the gas-phase reaction Ru(chd)(CO)2 + B(OH)(OSiH3)2 → RuH(OB(OSiH3)2)(chd)(CO)2, second reactant: a molecular model of boron's hydroxyl; surface modeled: silica; chd: 1,3-cyclohexadiene by ωB97X-D3(BJ) (remark: a species has a lower, rearranged form; the path may end in a higher isomer of the product) => reaction entropy at 298 K and 1 bar -203.1 J/(mol K), zero-point contribution to the reaction enthalpy -2.1 kJ/mol
O vacancy near the amorphous Al₂O₃/amorphous InGaZnO₄ interface, distance to interface 1 = 4.3 Å, in a-Al₂O₃, Al coordination number 4 by TASK (remark: one site in one model; includes a wider rearrangement of the stack; a lower structure may be missing; the same calculation in HSE06 missed its lab check) => effective correlation energy U (charge +1) -0.09 eV
monoclinic HfO2 [P21/c], interstitial Hf, net spin 0 μB at charge 0 and 1 μB at charge -1 by hybrid DFT (HSE06) => mass-weighted displacement ΔQ between the charge states (0/-1) 5.56 amu^½ Å, largest displacement of an atom between the charge states (0/-1) 0.34 Å
hexagonal Ru [P6₃/mmc, #194], adsorbed atomic H on the (0001) surface, unreconstructed, with the B step (close-packed, with a triangular microfacet), on the vicinal (01-19) surface with terraces 10.5 Å wide on average, between A and B steps in turn, one H per 8.1 Å of step, with H at the step, bonded to 2 Ru of the step's edge and 1 Ru of the step's foot by DFT (PBEsol) (remark: not checked against measurements; on a coarse k-mesh; may be a saddle) => energy above its best site at the step 0.22 eV
polar orthorhombic (Pca21) Hf0.5Zr0.5O2 with Se on 3.12% of the anion sites, no applied stress, one SQS realization with cell contents Hf₁₆Zr₁₆O₆₂Se₂ by hybrid DFT (HSE06) (remark: not checked against measurements) => mean optical permittivity 4.83
Hf₀.₅Zr₀.₅O₂ + 12.5 at.% In + 12.5 at.% Ta (cation basis), orthorhombic Pbca, antipolar, no applied stress, one SQS realization with cell contents Hf₁₂Zr₁₂In₄Ta₄O₆₄ by DFT (LDA) (remark: not checked against measurements) => energy relative to the polar Pca21 phase -15.4 meV per formula unit
monoclinic ZrO₂, Rh substitutional on Zr by hybrid DFT (HSE06) (remark: less sure for a partly filled d or f shell; the carriers may be the host's own; a charge may not be stable; the host's gap may be too narrow) => transition level above valence band (+3/+1) 0.68 eV, transition level below conduction band (+3/+1) 4.59 eV
AlN, O interstitial defect by DD-RSH-CAM (remark: a lower state may be missing; a charge may not be stable; this method missed its lab check) => highest stable charge 2 e
freestanding corundum-type Al₂O₃ (α phase, R-3c) nanosheet with (10-10) faces and a thickness of 12 cation layers, NH₃ adsorbed on both surfaces at 2 per 62 Å² each, indexed to lattice parameters 4.8, 4.8 and 13.0 Å by LDA on r2SCAN+rVV10 geometries (remark: not checked against measurements; sensitive to the arrangement of H) => magnitude of the difference between its faces' vacuum levels 0.00 eV
otherwise clean In₀.₅Ga₀.₅As(110) surface, reaction CH3* + H* → CH4(g) (recombinative desorption) at two bonded surface atoms (Ga-CH3 and As-H), periodic surface cell, 1.46 nm² by transition-state theory on RPBE//r2SCAN+rVV10 (remark: r2SCAN+rVV10 missed its lab check on barriers; a higher saddle may lie on the way; one random arrangement of the alloy) => log10 of the rate constant of crossing the barrier in s⁻¹ (400 °C) 2.7, log10 of the rate constant of crossing the barrier in s⁻¹ (550 °C) 4.6, log10 of the rate constant of crossing the barrier in s⁻¹ (700 °C) 5.9
gas-phase ion-pair formation e⁻ + PMe2(NHtBu) → PMe(NHtBu)⁺ + CH3⁻ + e⁻ by ωB97M-V//ωB97X-D3(BJ) (remark: not checked against measurements) => thermochemical threshold energy at 0 K 9.01 eV
TiSi2 [Cmcm], H trapped at a vacancy of Ti by r2SCAN+rVV10 on rescaled r2SCAN geometries (remark: not checked against measurements) => log10 of the vacancies per host atom needed to trap half of the H (100 °C) -5.2, log10 of the vacancies per host atom needed to trap half of the H (400 °C) -2.9, log10 of the vacancies per host atom needed to trap half of the H (800 °C) -1.8